Calculated properties

Cu (111), bare, reaction AlHMe2 → AlMe2* + H* (AlHMe2 = hydridodimethylaluminium) at a full inhibitor layer of aniline (bound by aniline → C6H6N* + ½ H2; 5.4 per nm²), 1.48 nm² supercell, gas pressure 10 Pa by transition-state theory on rev-vdW-DF2//r2SCAN+rVV10 (remark: not checked against measurements; a lower path may exist; an inhibitor lifts off the surface, over an unknown barrier; from a constrained structure, not a true saddle; includes a rearrangement of the surface; the inhibitors move aside, over an unknown barrier; the top may be a constrained point on the way into the layer; with estimated vibrations) -> Arrhenius activation energy of the reaction from the adsorbed state at 250 °C 0.57 eV, log10(k/s⁻¹) from the adsorbed state at 250 °C 7.5, log10 of the reactive uptake coefficient at 250 °C -6.0
Pt (111), bare, reaction Ru(EtCp)(NC4H4) → Ru(EtCp)* + NC4H4* (Ru(EtCp)(NC4H4) = (ethylcyclopentadienyl)(pyrrolyl)ruthenium), 1.07 nm² supercell, gas pressure 10 Pa by transition-state theory on r2SCAN+rVV10 (remark: this method missed its lab check on sticking probabilities; a lower, reacted state exists; its electronic state is in doubt; with estimated vibrations) -> log10(A / s⁻¹) for the reaction from the adsorbed state at 250 °C 13.2, log10(k/s⁻¹) from the adsorbed state at 250 °C 7.6
amorphous HfO2 with 6.7 OH/nm², reaction O-H* + HfCp(NMe2)3 → O-Hf(C5H5)(NMe2)2* + HNMe2 (HfCp(NMe2)3 = (cyclopentadienyl)tris(dimethylamido)hafnium) at a full inhibitor layer of octylphosphonic acid (bound by OctPO3H2 + OH* → PC8H17O3* + H* + H2O; 5.0 per nm²), 1.19 nm² supercell, gas pressure 10 Pa by transition-state theory on HSE06-D3(BJ)//r2SCAN+rVV10 (remark: not checked against measurements; a structure isn't fully relaxed; from a constrained structure, not a true saddle; one patch of a glass that a learned potential made; the final products' energy is unknown; the reference layer relaxed to a lower form; with estimated vibrations) -> log10 of the net turnover frequency in s⁻¹ at 150 °C, neglecting competing reactions -216.0, log10 of the net turnover frequency in s⁻¹ at 250 °C, neglecting competing reactions -176.1, log10 of the net turnover frequency in s⁻¹ at 350 °C, neglecting competing reactions -148.9
AlN(0001), with NH2 on three in four of the top Al atoms and NH3 on the rest, carrying the product of N-H* + RuCp2 → N-Ru(C5H5)* + CpH, reaction Ru(C5H5)* + H2 → RuH* + CpH, supercell area of 1.00 nm² by optB88-vdW//r2SCAN+rVV10 (remark: not checked against measurements; a structure isn't fully relaxed; an approximate top, which may be no true saddle; the polar slab has an unscreened field; the reference surface relaxed to a lower form; the saddle covers only part of the step) -> transition-state energy relative to the adsorbed state 1.67 eV, ETS relative to the separated reactants 1.57 eV
bare Cu(111) vs. β-Si3N4(0001), σ(OH) = 6.0 nm⁻², σ(NH) = 6.0 nm⁻², initial uptake of tetraisopropoxohafnium with no inhibitor, at 10 Pa precursor by transition-state theory on optB88-vdW//r2SCAN+rVV10 (no better than guessing on published processes) (remark: r2SCAN+rVV10 missed its lab check on sticking probabilities; first steps on ideal surfaces, not a film's selectivity; the slab has a lower form; this approach missed its lab check on selectivity; uptake on Cu(111) may be too high) -> log10 of the uptake rate ratio, Cu(111) versus hydroxyl-terminated Si3N4, 250 °C -0.1, log10 of the uptake rate ratio, Cu(111) versus hydroxyl-terminated Si3N4, 350 °C -0.8
methyl-functionalized amorphous SiO2 (model of SiOCH) with 2.8 Si-CH3/nm² and 1.4 OH/nm², reaction O-H* + Ru(EtCp)(dmpd) → O-Ru(dmpd)* + EtCpH (Ru(EtCp)(dmpd) = (2,4-dimethylpentadienyl)(ethylcyclopentadienyl)ruthenium), 1.45 nm² supercell, gas pressure 10 Pa by transition-state theory on r2SCAN+rVV10 (remark: this method missed its lab check on sticking probabilities; one patch of a glass that a learned potential made; the slab may have a lower form) -> log10 of the net turnover frequency in s⁻¹ at 250 °C, neglecting competing reactions -13.4, log10 of the net turnover frequency in s⁻¹ at 350 °C, neglecting competing reactions -10.7, log10 of the net turnover frequency in s⁻¹ at 450 °C, neglecting competing reactions -8.8
NH2/H-terminated Si(100)-(2×1) (one of each per dimer, all NH2 on the same side of the dimer row), (cyclopentadienyl)tris(dimethylamido)hafnium adsorbed, supercell area of 1.18 nm² by r2SCAN+rVV10 -> supercell dipole moment change due to adsorption, positive when the positive end points to the vacuum 0.27 e Å, zero-point vibrational energy correction to E_ads 0.04 eV, entropy change upon adsorption within the harmonic approximation, T = 250 °C, p = 1 bar -219 J/(mol K)
bare buckled-dimer Si(100)-p(2×2) vs a-HfO2 (6.7 OH/nm²), initial uptake of B2H6 with no inhibitor, at 10 Pa precursor by transition-state theory on r2SCAN+rVV10 (no better than guessing on published processes) (remark: this method missed its lab check on sticking probabilities; first steps on ideal surfaces, not a film's selectivity; one patch of a glass that a learned potential made; the limits are for a further step that takes 1 s or no time; this approach missed its lab check on selectivity; uptake on HfO2 may be too low; uptake on bare Si may be too low) -> lower bound of the common logarithm of the bare Si to HfO2 uptake-rate ratio at T = 500 °C 1.7, lower bound of the common logarithm of the bare Si to HfO2 uptake-rate ratio at T = 600 °C 0.2, log₁₀ of the bare Si to HfO2 uptake-rate ratio at 500 °C (upper limit) 3.9, log₁₀ of the bare Si to HfO2 uptake-rate ratio at 600 °C (upper limit) 3.5
amorphous TiO2 with 4.1 OH/nm², reaction O-H* + HfCl4 → O-HfCl3* + HCl at a full inhibitor layer of trimethoxy(propyl)silane (bound by Si(nPr)(OMe)3 + H* → SiC5H13O2* + CH4O; 2.0 per nm²), 1.46 nm² supercell, gas pressure 10 Pa by transition-state theory on r2SCAN+rVV10 (remark: not checked against measurements; from a constrained structure, not a true saddle; one patch of a glass that a learned potential made; the rate leaves out the wait in a deeper state, so may be far too fast; the top may be a constrained point on the way into the layer; with estimated vibrations) -> log10 of the reactive uptake coefficient at 250 °C -0.1
amorphous Al2O3 with 7.2 OH per nm², isopropoxodimethylaluminium adsorbed on a full inhibitor layer of (dimethylamino)trimethylsilane (bound by SiMe3(NMe2) + H* → SiC3H9* + C2H7N; 2.7 per nm²), 1.11 nm² cell by transition-state theory on r2SCAN+rVV10 (remark: not checked against measurements; one patch of a glass that a learned potential made; the slab has a lower form; with estimated vibrations) -> log10(A_des / s⁻¹) for molecular desorption at 250 °C 21.8, log10(k_des/s⁻¹) for molecular desorption at 150 °C 6.3, log10(k_des/s⁻¹) for molecular desorption at 250 °C 9.3, log10(k_des/s⁻¹) for molecular desorption at 350 °C 11.3
hydroxylated monoclinic ZrO2(-111), with 4.5 bridging OH per nm², carrying the product of O-H* + Ru(dmpd)2 → O-Ru(dmpd)* + Hdmpd, reaction Ru(dmpd)* + H2 → RuH(dmpd)* + H* (with that H on an atom that held the fragment), 1.33 nm² cell by r2SCAN+rVV10 (remark: not checked against measurements; includes a rearrangement of the surface; the precursor's own reaction is doubtful) -> transition-state energy relative to the adsorbed state 0.89 eV
bare TiN(100), reaction MoO2Cl2 → MoO2Cl* + Cl* at a full inhibitor layer of methanesulfonic acid (bound by MeSO3H → CH3SO3* + ½ H2; 5.6 per nm²), 1.78 nm² cell, gas at 10 Pa by transition-state theory on r2SCAN+rVV10 (remark: not checked against measurements; from a constrained structure, not a true saddle; its electronic state is in doubt; the final products' energy is unknown; with estimated vibrations) -> log10 of the net turnover frequency in s⁻¹ at 250 °C, neglecting competing reactions -45.6, log10 of the net turnover frequency in s⁻¹ at 400 °C, neglecting competing reactions -35.9, log10 of the net turnover frequency in s⁻¹ at 550 °C, neglecting competing reactions -29.7
Ru(0001) with a (2×2) overlayer of 0.25 ML O in hcp hollow sites, reaction [C2H6N]* + Ru(EtCp)2 → EtCp* + [C2H6N]Ru(EtCp) (Ru(EtCp)2 = bis(ethylcyclopentadienyl)ruthenium) at a full inhibitor layer of (dimethylamino)trimethylsilane (bound by SiMe3(NMe2) → SiC3H9* + C2H6N*; 1.1 per nm²), supercell area of 1.76 nm² by optB88-vdW//r2SCAN+rVV10 (remark: not checked against measurements; a structure isn't fully relaxed) -> overall reaction energy, separated reactants to separated products 2.78 eV
H-terminated Ge(100)-(2×1), one H per surface dimer atom, reaction Ge-H* + MoOCl4 → Ge-(MoOCl4·H)*, 1.28 nm² supercell, gas pressure 10 Pa by transition-state theory on optB88-vdW//r2SCAN+rVV10 (remark: r2SCAN+rVV10 missed its lab check on sticking probabilities; a higher saddle may lie on the way; an electron probably moves on adsorption; the product can fall back, so it assumes a further step that takes 1 s; with estimated vibrations) -> log10 of the net turnover frequency in s⁻¹ at 150 °C, neglecting competing reactions -10.8, log10 of the net turnover frequency in s⁻¹ at 250 °C, neglecting competing reactions -10.9, log10 of the net turnover frequency in s⁻¹ at 350 °C, neglecting competing reactions -11.3, log10 of the net turnover frequency in s⁻¹ at 450 °C, neglecting competing reactions -11.6
bare NiAl(110), bis(ethylcyclopentadienyl)ruthenium adsorbed on a full inhibitor layer of butanethiol (bound by BuSH → C4H9S* + ½ H2; 6.5 per nm²), 0.92 nm² cell by rev-vdW-DF2//r2SCAN+rVV10 (remark: not checked against measurements; crowded by its periodic images) -> E_ads of the molecule (negative = bound) -0.65 eV
amorphous Ta2O5 with 4.7 OH/nm², reaction O-H* + MoCl5 → O-MoCl4* + HCl at a full inhibitor layer of trimethoxy(propyl)silane (bound by Si(nPr)(OMe)3 + H* → SiC5H13O2* + CH4O; 1.6 per nm²), less one molecule per cell,, 1.27 nm² supercell, gas pressure 10 Pa by transition-state theory on rev-vdW-DF2//r2SCAN+rVV10 (remark: not checked against measurements; one patch of a glass that a learned potential made; the slab has a lower form; with estimated vibrations) -> Arrhenius activation energy of the reaction from the adsorbed state at 400 °C 0.46 eV, log10(k/s⁻¹) from the adsorbed state at 400 °C 9.7, log10 of the backward rate constant (s⁻¹) at 400 °C 9.2, log10 of the reactive uptake coefficient at 400 °C 0.0